Computed values

* Ru5Co (R32, no. 155), (10-10)-oriented surface, 6.6 Å thick film: PBEsol (remark: doubtful) surface energy per unit area 3.66 J/m2
* Y6C2NTe3 (C2/m, no. 12), (010)-oriented surface, 16.9 Å thick film: PET-OMAD-S (machine-learned potential) surface energy per unit area 1.21 J/m2
* Sc2SnN (P63/mmc, no. 194), (11-20)-oriented surface, 8.2 Å thick film: PBEsol surface energy per unit area 1.64 J/m2
* CaLaS2 (P4/mmm, no. 123), (110)-oriented surface, 14.3 Å thick film: HSE06 (remark: doubtful: it includes the strain energy of another functional's geometry) surface energy per unit area 0.55 J/m2
* Pd8GaGe2 (Immm, no. 71), (001)-oriented surface, 17.4 Å thick film: r2SCAN+SOC (remark: doubtful: it includes the strain energy of another functional's geometry) surface energy per unit area 1.41 J/m2
* In2GaAlS6 (C2/c, no. 15), (110)-oriented surface, 8.3 Å thick film: PET-OMAD-S (machine-learned potential) surface energy per unit area 0.49 J/m2
* Ta4Cr (I4/m, no. 87), (100)-oriented surface, 7.2 Å thick film: SCAN+rVV10 (remark: doubtful: it includes the strain energy of another functional's geometry) surface energy per unit area 3.25 J/m2
* TiNb2Mo3 (Cmm2), (010) surface, 4.5 Å film: LDA (remark: doubtful: it includes the strain energy of another functional's geometry) surface energy per unit area 2.84 J/m2
* YZnRhGe2 (I-4m2, no. 119), (100)-oriented surface, 4.0 Å thick film: HSE12s (remark: doubtful: it includes the strain energy of another functional's geometry) surface energy per unit area 1.32 J/m2
* TaPd (P4/mmm, no. 123), (110)-oriented surface, 5.9 Å thick film: LDA (remark: doubtful: it includes the strain energy of another functional's geometry) surface energy per unit area 2.67 J/m2
* CrRh2 (I41/amd, no. 141), (001)-oriented surface, 16.9 Å thick film: PET-OMat-S (machine-learned potential) surface energy per unit area 2.52 J/m2
* HfAuCuIn (F-43m, no. 216), (110)-oriented surface, 4.6 Å thick film: r2SCAN surface energy per unit area 1.16 J/m2
* Sr2PtIn6 (P-3m1, no. 164), (10-10)-oriented surface, 5.7 Å thick film: HSEsol (remark: doubtful: it includes the strain energy of another functional's geometry) surface energy per unit area 0.57 J/m2
* Ni3Fe (P63/mmc, no. 194), (0001)-oriented surface, 4.0 Å thick film: EAM (force field) surface energy per unit area 1.63 J/m2
* MoPt5Cu4 (P4/mmm, no. 123), (101)-oriented surface, 10.9 Å thick film: PBEsol surface energy per unit area 2.30 J/m2
* ordered InTe0.5Se0.5 (R-3m, no. 166), (11-20)-oriented surface, 8.5 Å thick film: PET-MAD-S 1.6 (machine-learned potential) surface energy per unit area 0.30 J/m2